Relaxed structures from a DFT study of F on C's site at the C core of the Lomer edge dislocation in SiC (F-43m)

They can include metastable forms and reference structures, such as a clean host or a free molecule. Learned potentials proposed many of the starting structures, and made any amorphous part.

The defect in the dipole's cell (C279FSi280, charge +1), relaxed in r2SCAN:
560
Lattice="15.3561 -15.482 -1.5404 15.3562 15.482 1.5401 0 0 12.3218" pbc="T T T"
Si 15.315 -13.807 -0.002
C 16.969 -12.716 -0.001
C 13.915 -12.643 -0.001
Si 15.747 -9.392 0
Si 18.828 -9.438 0
Si 12.736 -9.314 0
Si 9.726 -9.204 0
C 20.434 -8.351 0
C 14.276 -8.261 0
C 17.315 -8.301 0
C 8.182 -8.193 0
C 11.267 -8.204 0
Si 6.647 -5.159 0
Si 9.724 -5.162 0
Si 12.734 -5.073 0
Si 15.732 -4.99 0
Si 18.822 -4.949 0
Si 21.969 -4.879 0
Si 25.124 -4.877 0
C 8.185 -4.177 0.001
C 5.176 -4.054 0.002
C 11.195 -4.061 0
C 14.164 -3.908 0
C 17.216 -3.862 0
C 20.343 -3.792 0
C 26.754 -3.788 0.001
C 23.549 -3.692 0
Si 7.04 -1.036 0
Si 9.337 -1.046 0
Si 4.188 -0.658 -0.006
Si 12.196 -0.685 0
Si 1.129 -0.564 -0.004
Si 15.25 -0.591 0
Si 18.358 -0.523 0
Si 28.735 -0.5 -0.004
Si 21.556 -0.369 0
Si 25.543 -0.361 0
C 15.068 -14.893 1.539
Si 14.073 -11.556 1.54
Si 17.123 -11.624 1.54
C 18.761 -10.556 1.54
C 15.664 -10.484 1.54
C 12.675 -10.368 1.54
Si 8.185 -7.181 1.54
Si 11.271 -7.185 1.54
Si 14.287 -7.194 1.54
Si 17.326 -7.191 1.54
Si 20.436 -7.202 1.54
Si 23.544 -7.207 1.54
C 6.636 -6.174 1.542
C 9.731 -6.176 1.54
C 12.776 -6.118 1.54
C 15.788 -6.082 1.54
C 18.869 -6.074 1.54
C 21.992 -6.035 1.54
Si 8.187 -3.175 1.541
Si 5.252 -3.007 1.54
Si 11.124 -3.021 1.54
Si 14.041 -2.826 1.54
Si 17.098 -2.763 1.54
Si 20.26 -2.669 1.54
Si 26.839 -2.66 1.54
Si 23.549 -2.537 1.54
C 9.604 -2.053 1.54
C 6.774 -2.046 1.542
C 12.445 -1.763 1.54
C 3.947 -1.731 1.532
C 15.465 -1.675 1.54
C 18.562 -1.616 1.54
C 28.528 -1.593 1.536
C 21.776 -1.483 1.54
C 25.323 -1.479 1.542
Si 6.242 1.444 1.538
Si 10.136 1.427 1.537
Si 3.05 1.61 1.538
Si 13.325 1.588 1.537
Si 16.418 1.651 1.538
Si 19.442 1.75 1.538
Si 27.649 1.769 1.538
Si 22.258 2.082 1.538
Si 24.834 2.089 1.54
C 8.184 2.409 1.539
C 11.59 2.645 1.534
C 4.783 2.661 1.539
C 14.762 2.747 1.536
C 17.816 2.821 1.536
C 20.702 3.042 1.536
C 26.385 3.056 1.539
C 23.542 3.323 1.54
Si 6.622 5.948 1.54
Si 9.751 5.944 1.54
Si 12.902 6.038 1.539
Si 15.983 6.084 1.54
Si 18.991 6.163 1.54
Si 22 6.275 1.54
C 8.191 7.112 1.54
C 11.302 7.129 1.541
C 14.423 7.185 1.549
C 17.449 7.226 1.548
C 20.456 7.277 1.541
Si 18.996 10.418 1.54
Si 12.914 10.539 1.54
C 14.52 11.629 1.547
C 17.57 11.587 1.545
Si 16.004 10.508 1.567
Si 15.314 -13.807 3.081
C 16.969 -12.717 3.08
C 13.915 -12.643 3.081
Si 15.747 -9.392 3.081
Si 18.827 -9.439 3.08
Si 12.736 -9.315 3.081
Si 9.727 -9.204 3.081
C 20.433 -8.351 3.08
C 14.275 -8.261 3.081
C 17.314 -8.302 3.08
C 8.182 -8.193 3.081
C 11.267 -8.204 3.081
Si 6.647 -5.157 3.079
Si 9.724 -5.162 3.08
Si 12.734 -5.073 3.081
Si 15.732 -4.99 3.081
Si 18.823 -4.949 3.08
Si 21.971 -4.88 3.08
Si 25.129 -4.877 3.079
C 8.185 -4.178 3.082
C 5.177 -4.054 3.086
C 11.196 -4.061 3.081
C 14.164 -3.908 3.081
C 17.217 -3.862 3.081
C 20.344 -3.792 3.081
C 26.762 -3.793 3.086
C 23.552 -3.694 3.081
Si 7.043 -1.034 3.08
Si 9.339 -1.044 3.079
Si 4.194 -0.651 3.075
Si 12.197 -0.683 3.079
Si 1.131 -0.561 3.078
Si 15.251 -0.59 3.08
Si 18.358 -0.522 3.08
Si 28.732 -0.494 3.077
Si 21.555 -0.368 3.08
Si 25.541 -0.359 3.08
C 5.907 0.387 3.079
C 10.477 0.372 3.079
C 2.804 0.528 3.079
C 13.576 0.509 3.079
C 16.665 0.57 3.079
C 19.764 0.667 3.079
C 27.324 0.686 3.078
C 22.728 1.067 3.079
C 24.364 1.07 3.08
Si 8.182 3.576 3.079
Si 11.455 3.741 3.071
Si 4.907 3.766 3.08
Si 14.603 3.83 3.073
Si 17.66 3.9 3.075
Si 20.616 4.088 3.075
Si 26.477 4.106 3.08
Si 23.544 4.288 3.08
C 6.596 4.785 3.08
C 9.775 4.778 3.078
C 12.959 4.893 3.063
C 16.065 4.975 3.071
C 19.057 5.091 3.069
C 22.01 5.269 3.08
C 25.07 5.273 3.08
Si 11.294 8.277 3.079
Si 14.402 8.295 3.096
Si 17.445 8.294 3.092
Si 20.457 8.298 3.079
C 9.748 9.447 3.081
C 12.869 9.409 3.085
C 18.95 9.37 3.086
Si 17.713 12.706 3.061
Si 14.636 12.753 3.071
C 16.272 13.831 3.076
C 15.949 9.419 3.171
C 15.068 -14.893 4.622
Si 14.073 -11.556 4.621
Si 17.123 -11.624 4.621
C 18.76 -10.557 4.621
C 15.664 -10.484 4.621
C 12.675 -10.368 4.621
Si 8.181 -7.182 4.621
Si 11.269 -7.185 4.621
Si 14.286 -7.194 4.621
Si 17.326 -7.191 4.621
Si 20.436 -7.203 4.621
Si 23.543 -7.212 4.621
C 6.624 -6.173 4.621
C 9.727 -6.176 4.621
C 12.775 -6.118 4.621
C 15.788 -6.081 4.621
C 18.87 -6.074 4.621
C 21.995 -6.035 4.621
Si 8.189 -3.174 4.621
Si 5.256 -3.003 4.621
Si 11.125 -3.02 4.62
Si 14.041 -2.825 4.621
Si 17.098 -2.762 4.621
Si 20.26 -2.669 4.621
Si 26.837 -2.657 4.621
Si 23.549 -2.536 4.62
C 9.605 -2.051 4.62
C 6.778 -2.043 4.621
C 12.446 -1.762 4.62
C 3.955 -1.723 4.621
C 15.465 -1.674 4.621
C 18.562 -1.615 4.62
C 28.52 -1.581 4.621
C 21.777 -1.483 4.62
C 25.321 -1.477 4.621
Si 6.241 1.444 4.62
Si 10.135 1.426 4.619
Si 3.051 1.61 4.621
Si 13.323 1.586 4.619
Si 16.418 1.65 4.619
Si 19.443 1.748 4.62
Si 27.649 1.769 4.621
Si 22.259 2.081 4.62
Si 24.835 2.088 4.62
C 8.182 2.408 4.62
C 11.588 2.645 4.617
C 4.782 2.66 4.621
C 14.76 2.747 4.618
C 17.816 2.82 4.619
C 20.703 3.041 4.619
C 26.385 3.056 4.62
C 23.542 3.323 4.62
Si 6.618 5.946 4.62
Si 9.74 5.936 4.619
Si 12.862 5.98 4.596
Si 15.976 6.037 4.61
Si 19.017 6.124 4.605
Si 22.004 6.272 4.621
C 8.187 7.11 4.62
C 11.293 7.116 4.617
C 14.375 7.105 4.591
C 17.464 7.17 4.602
C 20.454 7.272 4.621
Si 18.992 10.43 4.611
Si 12.929 10.541 4.614
C 14.497 11.674 4.622
C 17.621 11.657 4.608
Si 16.045 10.676 4.664
Si 15.315 -13.807 6.163
C 16.969 -12.716 6.162
C 13.915 -12.643 6.162
Si 15.747 -9.392 6.161
Si 18.827 -9.439 6.161
Si 12.736 -9.314 6.161
Si 9.727 -9.204 6.161
C 20.433 -8.351 6.161
C 14.275 -8.261 6.161
C 17.314 -8.301 6.161
C 8.182 -8.192 6.161
C 11.267 -8.204 6.161
Si 6.647 -5.157 6.162
Si 9.725 -5.162 6.161
Si 12.734 -5.073 6.161
Si 15.732 -4.99 6.161
Si 18.823 -4.949 6.161
Si 21.971 -4.88 6.161
Si 25.129 -4.877 6.162
C 8.185 -4.177 6.16
C 5.178 -4.054 6.156
C 11.196 -4.061 6.161
C 14.164 -3.908 6.161
C 17.217 -3.862 6.161
C 20.344 -3.792 6.161
C 26.762 -3.793 6.155
C 23.552 -3.694 6.16
Si 7.043 -1.034 6.161
Si 9.339 -1.044 6.161
Si 4.194 -0.651 6.166
Si 12.197 -0.683 6.161
Si 1.131 -0.561 6.164
Si 15.25 -0.589 6.161
Si 18.358 -0.522 6.161
Si 28.732 -0.494 6.164
Si 21.556 -0.368 6.161
Si 25.541 -0.359 6.161
C 5.907 0.387 6.163
C 10.477 0.373 6.161
C 2.804 0.528 6.163
C 13.575 0.51 6.161
C 16.665 0.57 6.161
C 19.764 0.667 6.161
C 27.325 0.686 6.163
C 22.728 1.067 6.161
C 24.364 1.07 6.161
Si 8.18 3.575 6.161
Si 11.452 3.74 6.161
Si 4.906 3.765 6.161
Si 14.598 3.827 6.161
Si 17.662 3.898 6.161
Si 20.617 4.086 6.161
Si 26.478 4.106 6.161
Si 23.545 4.287 6.161
C 6.595 4.785 6.161
C 9.772 4.776 6.161
C 12.955 4.897 6.161
C 16.062 4.973 6.161
C 19.058 5.092 6.161
C 22.011 5.267 6.161
C 25.071 5.273 6.161
Si 14.194 8.034 6.161
Si 17.585 8.097 6.161
Si 11.279 8.256 6.161
Si 20.454 8.29 6.161
F 15.85 8.583 6.16
C 9.756 9.445 6.161
C 12.917 9.389 6.161
C 18.893 9.366 6.161
Si 17.729 12.723 6.161
Si 14.623 12.771 6.161
C 16.273 13.833 6.161
C 15.068 -14.893 7.704
Si 14.073 -11.555 7.701
Si 17.123 -11.623 7.701
C 18.761 -10.556 7.701
C 15.664 -10.483 7.701
C 12.675 -10.368 7.701
Si 8.185 -7.181 7.702
Si 11.271 -7.185 7.701
Si 14.287 -7.194 7.701
Si 17.326 -7.191 7.701
Si 20.436 -7.202 7.701
Si 23.544 -7.207 7.702
C 6.636 -6.174 7.7
C 9.731 -6.176 7.701
C 12.776 -6.118 7.701
C 15.788 -6.081 7.701
C 18.869 -6.074 7.701
C 21.992 -6.035 7.701
Si 8.188 -3.175 7.701
Si 5.252 -3.006 7.702
Si 11.125 -3.02 7.701
Si 14.041 -2.825 7.701
Si 17.098 -2.762 7.701
Si 20.26 -2.669 7.701
Si 26.839 -2.66 7.701
Si 23.549 -2.537 7.701
C 9.604 -2.052 7.701
C 6.774 -2.046 7.7
C 12.445 -1.762 7.701
C 3.947 -1.731 7.71
C 15.465 -1.674 7.701
C 18.562 -1.615 7.701
C 28.529 -1.593 7.705
C 21.776 -1.483 7.701
C 25.322 -1.479 7.7
Si 6.241 1.444 7.704
Si 10.134 1.426 7.703
Si 3.05 1.61 7.704
Si 13.323 1.586 7.703
Si 16.418 1.65 7.702
Si 19.443 1.748 7.702
Si 27.649 1.769 7.703
Si 22.259 2.081 7.702
Si 24.835 2.088 7.701
C 8.182 2.409 7.702
C 11.588 2.645 7.705
C 4.782 2.661 7.702
C 14.759 2.747 7.704
C 17.816 2.82 7.703
C 20.703 3.041 7.703
C 26.385 3.056 7.702
C 23.543 3.322 7.702
Si 6.618 5.946 7.701
Si 9.74 5.936 7.703
Si 12.862 5.981 7.726
Si 15.976 6.037 7.712
Si 19.017 6.124 7.717
Si 22.004 6.272 7.701
C 8.187 7.11 7.702
C 11.293 7.116 7.705
C 14.375 7.105 7.731
C 17.464 7.17 7.721
C 20.454 7.272 7.702
Si 18.993 10.43 7.711
Si 12.929 10.541 7.708
Si 16.046 10.676 7.66
C 14.497 11.674 7.7
C 17.621 11.657 7.714
Si 15.315 -13.806 9.241
C 16.969 -12.715 9.241
C 13.915 -12.642 9.241
Si 15.747 -9.392 9.241
Si 18.828 -9.438 9.241
Si 12.736 -9.314 9.241
Si 9.726 -9.203 9.241
C 20.434 -8.35 9.241
C 14.276 -8.261 9.241
C 17.315 -8.301 9.241
C 8.182 -8.192 9.241
C 11.267 -8.204 9.241
Si 6.647 -5.159 9.242
Si 9.724 -5.162 9.241
Si 12.734 -5.073 9.241
Si 15.732 -4.99 9.241
Si 18.822 -4.949 9.241
Si 21.969 -4.879 9.241
Si 25.124 -4.877 9.242
C 8.185 -4.177 9.241
C 5.176 -4.054 9.24
C 11.196 -4.061 9.241
C 14.164 -3.908 9.241
C 17.216 -3.862 9.241
C 20.343 -3.792 9.241
C 26.754 -3.788 9.24
C 23.549 -3.692 9.241
Si 7.04 -1.036 9.242
Si 9.338 -1.045 9.242
Si 4.189 -0.657 9.248
Si 12.197 -0.684 9.242
Si 1.129 -0.564 9.246
Si 15.25 -0.59 9.242
Si 18.358 -0.522 9.242
Si 28.735 -0.5 9.245
Si 21.555 -0.368 9.242
Si 25.542 -0.361 9.242
C 5.905 0.385 9.245
C 10.476 0.372 9.243
C 2.803 0.527 9.244
C 13.575 0.509 9.243
C 16.665 0.57 9.243
C 19.764 0.667 9.243
C 27.327 0.683 9.244
C 22.728 1.066 9.242
C 24.365 1.07 9.241
Si 8.183 3.577 9.243
Si 4.907 3.767 9.242
Si 14.603 3.83 9.249
Si 17.66 3.9 9.247
Si 20.616 4.088 9.247
Si 26.477 4.107 9.242
Si 23.544 4.288 9.242
C 6.597 4.786 9.242
C 9.776 4.778 9.244
C 22.01 5.268 9.242
C 25.07 5.274 9.241
Si 11.294 8.277 9.243
Si 14.402 8.295 9.226
Si 17.445 8.294 9.23
Si 20.457 8.298 9.242
C 9.748 9.447 9.241
C 12.869 9.409 9.236
C 15.949 9.419 9.152
C 18.95 9.37 9.236
C 16.272 13.831 9.246
Si 11.455 3.742 9.25
C 12.959 4.893 9.259
C 16.065 4.975 9.251
C 19.057 5.091 9.253
Si 17.713 12.706 9.261
Si 14.637 12.753 9.252
C 15.068 -14.893 10.779
Si 14.073 -11.555 10.781
Si 17.123 -11.623 10.781
C 18.762 -10.556 10.781
C 15.664 -10.483 10.782
C 12.675 -10.368 10.781
Si 8.185 -7.181 10.782
Si 11.271 -7.185 10.782
Si 14.287 -7.194 10.782
Si 17.326 -7.191 10.782
Si 20.436 -7.202 10.782
Si 23.545 -7.206 10.781
C 6.636 -6.174 10.782
C 9.731 -6.176 10.782
C 12.776 -6.118 10.781
C 15.788 -6.081 10.782
C 18.869 -6.074 10.781
C 21.992 -6.035 10.781
Si 8.186 -3.175 10.782
Si 5.25 -3.01 10.782
Si 11.124 -3.021 10.782
Si 14.04 -2.826 10.782
Si 17.097 -2.763 10.782
Si 20.259 -2.669 10.781
Si 26.836 -2.661 10.781
Si 23.548 -2.537 10.781
C 9.603 -2.053 10.782
C 6.771 -2.046 10.782
C 12.444 -1.763 10.782
C 3.932 -1.749 10.782
C 15.465 -1.675 10.782
C 18.561 -1.616 10.782
C 28.533 -1.606 10.782
C 21.776 -1.483 10.782
C 25.321 -1.478 10.782
Si 6.243 1.444 10.782
Si 10.136 1.427 10.785
Si 3.051 1.611 10.782
Si 13.325 1.587 10.784
Si 16.418 1.651 10.784
Si 19.442 1.749 10.784
Si 27.649 1.77 10.781
Si 22.258 2.081 10.783
Si 24.835 2.088 10.782
C 8.185 2.41 10.783
C 11.59 2.645 10.787
C 4.784 2.662 10.782
C 14.762 2.747 10.786
C 17.816 2.821 10.786
C 20.702 3.041 10.786
C 26.385 3.056 10.781
C 23.542 3.323 10.782
Si 6.622 5.948 10.782
Si 9.752 5.944 10.782
Si 12.902 6.038 10.783
Si 15.983 6.084 10.782
Si 18.991 6.163 10.782
Si 22 6.275 10.782
C 8.191 7.112 10.782
C 11.303 7.129 10.781
C 14.423 7.185 10.773
C 17.449 7.225 10.774
C 20.456 7.277 10.781
Si 18.996 10.418 10.782
Si 12.914 10.539 10.782
Si 16.004 10.508 10.756
C 14.52 11.629 10.775
C 17.57 11.587 10.777
C 5.905 0.385 12.319
C 10.475 0.369 12.322
C 2.803 0.527 12.319
C 13.575 0.507 12.322
C 16.665 0.567 12.322
C 19.764 0.666 12.322
C 27.327 0.683 12.319
C 22.729 1.065 12.322
C 24.365 1.07 12.322
Si 8.186 3.579 12.322
Si 4.909 3.767 12.322
Si 11.465 3.757 12.322
Si 14.608 3.845 12.322
Si 17.657 3.912 12.322
Si 20.608 4.098 12.322
Si 26.477 4.107 12.321
Si 23.542 4.289 12.322
C 6.599 4.787 12.322
C 9.781 4.784 12.322
C 12.974 4.922 12.322
C 16.066 4.992 12.322
C 19.049 5.109 12.322
C 22.009 5.27 12.322
C 25.07 5.274 12.322
Si 11.298 8.281 12.322
Si 14.409 8.295 12.322
Si 17.442 8.292 12.322
Si 20.457 8.298 12.322
C 9.747 9.448 12.322
C 12.868 9.41 12.322
C 15.945 9.409 12.322
C 18.951 9.368 12.322
Si 14.642 12.732 12.322
Si 17.692 12.672 12.322
C 16.27 13.822 12.322
